| Compound | Case | Method | Remark | Core-level Hf 4f7/2 binding-energy shift (relative to the substrate's own line) [eV] |
|---|---|---|---|---|
| clean m-HfO<sub>2</sub>(-111) | surface Hf atom (bonded to 6 O, and to S of the adsorbate; 1.1 Å below the adsorbate-free surface's top heavy atom) beside intact adsorbed MeSH, surface concentration Γ = 0.76 nm⁻² | HSE06 ΔSCF on r²SCAN+rVV10 geometries | its lab check passed, but had no case like this; at best metastable, as a reacted form is lower; less sure for a transition metal in a compound | 0.18 |